First-principles data

## HfF4 adsorbed on bare Mo(110), coverage 0.89 per nm², intact
vdW-DF2 results
closest bonding distance of adsorbate Hf to surface Mo: 2.90 Å